DFT results

Calculations on [CrO<sub>2</sub>(H<sub>3</sub>SiO<sub>4</sub>)(OH)] dissolved in water (tetrahedral, singlet, ligand bound by 1 O, protonated at O ×3; ligand, in any protonation state: silicate) with B3LYP-D4/C-PCM with no outer waters yield a bond length from Cr to the ligand's O of 1.737 Å, a shortest bond length from Cr to oxo of 1.562 Å, a longest bond length from Cr to oxo of 1.567 Å and a bond length from Cr to hydroxide of 1.739 Å.